r2SCAN predicts that a TiN(111)/orthorhombic Hf0.5Zr0.5O2/TiN(111) heterostructure with one Zr atom replaced by La (interface 1, 2.5 Å from the electrode's outermost plane, site with 6 O neighbours, 6.3×10¹³ per cm²) (remark: one site in one model; the oxide holds a little charge at the Fermi level; only its sign was checked against measurements) has a ΔSBH for electrons (positive = increase in effective work function) of 0.01 eV.